Calculations on a freestanding 4.05 nm thick membrane with (110) surface orientation, made of cubic Cu (No. 225) (32 monolayers, 300 K, transport along [1-10], projected onto atomic spheres) with r2SCAN yield a fraction of the ballistic conductance carried by layer 7 from the top of 3.2 %, a fraction of the ballistic conductance carried by layer 8 from the top of 3.1 %, a fraction of the ballistic conductance carried by layer 9 from the top of 3.1 %, a fraction of the ballistic conductance carried by layer 10 from the top of 3.1 %, a fraction of the ballistic conductance carried by layer 11 from the top of 3.1 % and a fraction of the ballistic conductance carried by layer 12 from the top of 3.1 %.